[AM05] cubic Sr3Pt4Zn4 in I-43m, Ba on the Sr site, 16.7% Ba: DOS within ~0.4 eV of EF = 0.362 states/eV per atom
[MN12-L] orthorhombic MgRuSi4 in Fmmm, neutral Si-on-Ru antisite defect, 24-atom cell: DOS within ~0.4 eV of EF = 0.318 states/eV per atom
[r²SCAN] cubic TaCo2 in Fd-3m, Re on the Co site, 1 in 16: DOS within ~0.4 eV of EF = 1.047 states/eV per atom, spin polarization near the Fermi level = -3.48 %, maximum site-projected spin moment = 1.471 μB
[PBEsol] cubic Ba2InReO6 in Fm-3m, Cd on the In site, 1 in 4: DOS within ~0.4 eV of EF = 0.357 states/eV per atom, spin polarization near the Fermi level = 74.59 %, net spin magnetic moment per cell = 7 μB, maximum site-projected spin moment = 1.014 μB
[rev-vdW-DF2] monoclinic CoNi7Si2Ge2 in Pm, Al on the Si site (next to 10 Ni), 1 in 4: DOS within ~0.4 eV of EF = 0.483 states/eV per atom
[r²SCAN] orthorhombic RuB2, C on the B site, 1 in 16: DOS within ~0.4 eV of EF = 0.253 states/eV per atom
[PBEsol] tetragonal Ti3Ta2NbRu6 in I4/mmm, neutral Ti vacancy (site 1 of 2), 24-atom cell: DOS within ~0.4 eV of EF = 0.583 states/eV per atom
[PBEsol] rhombohedral Pt3Ag5 in R-3m: DOS within ~0.4 eV of EF = 0.432 states/eV per atom
[LDA] orthorhombic ordered Ta0.75Nb0.25W in Pmmm: DOS within ~0.4 eV of EF = 0.692 states/eV per atom
[BLYP] orthorhombic Ir3Rh5 in Pmm2: DOS within ~0.4 eV of EF = 1.204 states/eV per atom
[PBEsol] anti-CdI2-type Ti2O, W on the Ti site, 1 in 18: DOS within ~0.4 eV of EF = 0.475 states/eV per atom
[r²SCAN] MgHf2Zr in P4mm, Ca substituting for Mg, 1 in 9: DOS within ~0.4 eV of EF = 0.885 states/eV per atom
[HSE06] Nb4FeP in P4/mcc, Mo substituting for Nb, 1 in 16: DOS within ~0.4 eV of EF = 0.601 states/eV per atom
[r2SCAN+SOC] monoclinic Pt2NiAgCu8 in P2/m, neutral Cu-on-Pt antisite defect, 24-atom cell: DOS within ~0.4 eV of EF = 0.474 states/eV per atom
[HSE06] monoclinic La3Pd4Zn4 in C2/m, Pt on the Pd site (next to 3 La and 6 Zn), 1 in 12: DOS within ~0.4 eV of EF = 0.448 states/eV per atom
[r²SCAN] tetragonal MgHf2In3 in P4/mmm, Hg on the In site (next to 4 Hf, 4 In and 4 Mg), 3.7% Hg: DOS within ~0.4 eV of EF = 0.474 states/eV per atom
[r²SCAN] cubic Ti6Ga2C in Fm-3m: DOS within ~0.4 eV of EF = 0.917 states/eV per atom, spin polarization near the Fermi level = -13.10 %, maximum site-projected spin moment = 0.366 μB
[HSE06] monoclinic SrLa2Ag2Al7 in C2/m: DOS within ~0.4 eV of EF = 0.369 states/eV per atom
[HSE06] tetragonal ZrTa3Nb4 in P4/mmm, neutral Ta vacancy (site 2 of 3), 32-atom cell: DOS within ~0.4 eV of EF = 1.029 states/eV per atom
[HSEsol] rhombohedral Sr3SbO6 in R-3, Hf on the Sr site (site 1 of 2), 1 in 12: DOS within ~0.4 eV of EF = 0.381 states/eV per atom
[optB88-vdW] Pd2In3 in P-3m1, Y substituting for Pd, 8.33% Y: DOS within ~0.4 eV of EF = 0.353 states/eV per atom
[mBEEF] rhombohedral BaSr2Cu in R3m, Ca on the Sr site (site 2 of 2), 1 in 14: DOS within ~0.4 eV of EF = 1.004 states/eV per atom
[r²SCAN] tetragonal BaYB12 in P4/mmm, neutral interstitial Y, 28-atom cell: DOS within ~0.4 eV of EF = 0.141 states/eV per atom
[HSE06] orthorhombic MgLa2Pd3As4 in C222, Ag on the Pd site (4-fold site), 1 in 9: DOS within ~0.4 eV of EF = 0.196 states/eV per atom
[PBEsol] Cr31Sb in I-4m2: DOS within ~0.4 eV of EF = 0.861 states/eV per atom
[r²SCAN] C14 Laves phase ScTc2 in P63/mmc, Zr substituting for Sc, 1 in 12: DOS within ~0.4 eV of EF = 0.852 states/eV per atom
[LDA] tetragonal Au3Ag2 in I4/mmm, neutral interstitial Ag, 25-atom cell: DOS within ~0.4 eV of EF = 0.255 states/eV per atom
[r²SCAN] Y2ScIrGa3Ge2 in Amm2: DOS within ~0.4 eV of EF = 0.282 states/eV per atom, shear modulus (VRH average) = 67.71 GPa, isotropic Young's modulus in the Voigt–Reuss–Hill (VRH) scheme = 166.7 GPa, Poisson's ratio νH in the Hill approximation = 0.231, longitudinal sound speed in the polycrystalline material = 5.071 km s⁻¹, transverse elastic wave velocity in the polycrystal = 2.999 km s⁻¹
[HSE06] B2 ScZn in Pm-3m: DOS within ~0.4 eV of EF = 0.571 states/eV per atom
[rVV10] hexagonal RuIr3 in P-6m2, Pt on the Ir site (next to 12 Ir), 1 in 27: DOS within ~0.4 eV of EF = 1.052 states/eV per atom
[r2SCAN+SOC] rhombohedral Mg3Ag2Al7 in R-3m, Ge on the Al site (7-fold site), 1 in 28 (remark: doubtful): DOS within ~0.4 eV of EF = 0.313 states/eV per atom
[PBEsol] hexagonal Nb4AuZnC2 in P-6m2, neutral Nb-on-Au antisite defect, 32-atom cell: DOS within ~0.4 eV of EF = 0.563 states/eV per atom